First-principles data

1. isolated Cu adatom on Cu(111) with 0.25 ML of Zr substituted into the surface layer: transition-state theory on PBEsol with r2SCAN+rVV10's prefactor (remark: not checked against measurements; the added element's arrangement is assumed) per-path rate constant for hopping in the lowest-barrier direction at 25 °C 27 s⁻¹, per-path rate constant for hopping in the lowest-barrier direction at 100 °C 5000 s⁻¹, per-path rate constant for hopping in the lowest-barrier direction at 250 °C 1.9e+06 s⁻¹, per-path rate constant for hopping in the lowest-barrier direction at 400 °C 5.3e+07 s⁻¹
2. Mo on Rh(111)-supported pseudomorphic bilayer Ir (one adatom): transition-state theory on RPBE with PBEsol's prefactor (remark: not checked against measurements; the added element's arrangement is assumed) per-path rate constant for hopping in the lowest-barrier direction at 25 °C 2200 s⁻¹, per-path rate constant for hopping in the lowest-barrier direction at 100 °C 150000 s⁻¹, per-path rate constant for hopping in the lowest-barrier direction at 250 °C 2e+07 s⁻¹, per-path rate constant for hopping in the lowest-barrier direction at 400 °C 3e+08 s⁻¹